Simulation summary

Nb3CN2 (Pmmn, orthorhombic), -2% biaxial strain in the (001) plane by WC → calculated band gap Eg 0.00 eV
Sn2Ge3Si3 (Pm) by GGA-PBE → calculated band gap Eg 0.00 eV
IrCo3 (Cmmm) by LDA → D(E) averaged from about 0.2 eV below to about 0.2 eV above EF 1.512 states/eV per atom, ⟨vF⟩ 2.971 10⁵ m/s, spin polarisation near the Fermi level -14.05 %, largest atomic spin magnetic moment 1.535 μ_B
PtPI, atomically thin sheet, +1% biaxial strain in its plane by GGA-PBEsol (remark: doubtful) → VBM depth below vacuum 4.36 eV
ZrTa2C3 (C2/m, monoclinic) by GGA-PBE → volume per atom 11.8 Å3/atom
Ti3SiO8 (C2/m, monoclinic) by HSE → calculated smallest direct gap 2.946 eV
Co3PtSi4 (R3, rhombohedral) by GGA-PBEsol → volume per atom 11.5 Å3/atom
ordered Cd0.5Zn0.5Te (P-4m2, tetragonal) by Stillinger-Weber (force field) → GH 19.91 GPa, Young's modulus (Voigt–Reuss–Hill average) 52.41 GPa, elastic stiffness c11 81.92 GPa, elastic stiffness c12 28.25 GPa, elastic stiffness c13 35.47 GPa, elastic stiffness c33 66.72 GPa
AgInAsCl (P3m1, trigonal), -2% biaxial strain in the (0001) plane by r²SCAN+rVV10 → volume per atom 27.0 Å3/atom
ordered Zr0.125Ti0.875N (C2/m, monoclinic), +1% biaxial strain in the (001) plane by GFN1-xTB (tight binding) → volume per atom 9.3 Å3/atom
MoS2 (molybdenum disulphide), atomically thin sheet by GGA-PBEsol → in-plane ⟨Y2D⟩ 134.4 N/m
ordered Cd0.25Zn0.75S0.5Te0.5 (Cmm2, orthorhombic), +1.5% uniaxial strain along [001], other dimensions held by GGA-PBEsol → calculated smallest direct gap 0.592 eV
VMoSe3Te (P3m1), on the lattice of WMoSe3Te by GGA-PBE (remark: doubtful) → D(E) averaged from about 0.2 eV below to about 0.2 eV above EF 0.218 states/eV per atom, spin polarisation near the Fermi level -33.79 %
ordered Ta1.5Nb0.5O5 (Amm2, orthorhombic) by GGA-PBE → me* 0.88 mₑ
ordered Sn0.5Si0.5O2 (P-6m2, hexagonal), on the lattice of GeSiO4 by HSE06@PBE → calculated smallest direct gap 6.059 eV
In2GaAs3 (Cm, monoclinic) by MACE-MPA-0 (machine-learned potential) → ΔEf -0.27 eV per atom
Ge2SbScSe5, atomically thin sheet by GGA-PBEsol (remark: doubtful) → EA 4.15 eV
ordered AlSb0.5As0.5 (P-4m2, tetragonal) by GGA-PBEsol → bulk modulus K 59 GPa
Sn2CSiO8 (C2, monoclinic), +2% biaxial strain in the (100) plane by GGA-PBE → calculated smallest direct gap 2.473 eV
RuNiAl2 (P4/mmm, tetragonal), +3% biaxial strain in the (001) plane by PET-OMat-S (machine-learned potential) → wavenumber of the lowest-lying optical phonon at the Brillouin zone centre (negative if imaginary) 141.9 cm^-1
Cs4InVP4 (I222), +6.75% shear strain between [010] and [100] by r²SCAN0 (remark: doubtful: the step to a band edge, which was taken from another method's bands, may not hold here) → calculated band gap Eg 2.20 eV
GeZr4O10 (I4/mmm, tetragonal), at 12 GPa by r²SCAN+rVV10 → volume per atom 10.2 Å3/atom
Ge2SbGaTe5 (P3m1, trigonal) by LDA → volume per atom 26.3 Å3/atom
GaAlS3 (Cm, monoclinic) by PBE+D3 → calculated smallest direct gap 1.309 eV
wurtzite gallium(III) nitride by PBE0 → calculated band gap Eg 3.51 eV [measured: band gap 3.5 eV (wurtzite, 300 K)]
ScGa3O6 (R3, rhombohedral) by GGA-PBE → calculated smallest direct gap 3.214 eV
CoNi3Ge2Si2 (Pm, monoclinic) by PET-OMat-S (machine-learned potential) → volume per atom 12.8 Å3/atom
LiCNi3 (Pm-3m, cubic) by PET-OMat-S (machine-learned potential) → longitudinal wave velocity of the polycrystalline aggregate 6.426 km/s, aggregate shear-wave velocity VS 3.219 km/s, Debye temperature from elastic wave velocities 491.5 K
AgNi (P3m1, trigonal) by WC → D(E) averaged from about 0.2 eV below to about 0.2 eV above EF 1.112 states/eV per atom, ⟨vF⟩ 2.523 10⁵ m/s, spin polarisation near the Fermi level -65.34 %, largest atomic spin magnetic moment 0.561 μ_B
Ti2PdNiSi4 (Pm, monoclinic) by MS2 (remark: doubtful) → D(E) averaged from about 0.2 eV below to about 0.2 eV above EF 0.286 states/eV per atom
WTiSe3Te, atomically thin sheet, +1.5% biaxial strain in its plane by r²SCAN (remark: doubtful) → WF 5.68 eV
Zr4AlSn (P-6m2, hexagonal) by PET-OMAD-S (machine-learned potential) → wavenumber of the lowest-lying optical phonon at the Brillouin zone centre (negative if imaginary) 76.89 cm^-1